First-principles data

- Cs3PdF5 (space group P4/mbm): HSE06 calculated smallest valence-to-conduction band separation at the same k-point 4.75 eV